TaNb4VC3 in P3m1 by AM05 (remark: doubtful: it includes the strain energy of another functional's geometry) → formation energy per atom -0.53 eV/atom
Ni3In2Sn in #191 by AM05 → formation energy per atom -0.25 eV/atom
B3AlP2Sb2 in #156 by MS-PBEl → cell volume per atom 16.7 Å³/atom
Na3MnH6 in #148, biaxially strained by -3.6% in the (11-20) plane by PBEsol+SOC → net spin moment 0.20 μ_B/atom
L12 ZrPt3 in #221 by DFT-LDA → formation energy per atom -1.07 eV/atom; vs expt.: ZrPt3 (P63/mmc): formation enthalpy = -552 kJ/mol (298 K)
Na2CdGeSe2S2 in #5 by HSE (remark: doubtful: it includes the strain energy of another functional's geometry) → mixing enthalpy with respect to I-42m Na2CdGeSe4 and I-42m Na2CdGeS4 2.459 meV per atom
MnIrCoGe in #216, P = 3 GPa by r²SCAN-L → cell volume per atom 13.0 Å³/atom
HfTe in I41md, +6.75% shear strain between [110] and [001] by MACE-MPA-0 (machine-learned potential) (remark: without LO-TO splitting) → highest phonon wavenumber at q = 0 (without LO–TO splitting) 170 cm-1
Rb2YBiS4 in #10, P = 4 GPa by HSE → lattice parameter a 6.981 angstrom, b 4.000 angstrom, unit-cell edge length c 7.784 angstrom, density 4.772 g/cm^3, average nearest-neighbour interatomic distance 2.857 angstrom, Y-site bond length averaged over the 6 nearest neighbours 2.731 angstrom
GaBAs2 in #156, biaxially strained by +1.2% in the (0001) plane by TM (remark: doubtful: the cell isn't fully relaxed) → cell volume per atom 18.1 Å³/atom
ordered Cd0.75Zn0.25S in #215, P = 3 GPa by B3LYP → computed band-gap energy 2.76 eV
TiHfNi in Fmmm, on the lattice of TiTaNi by HSE12+SOC → DOS within ~0.2 eV of EF 0.483 states/eV per atom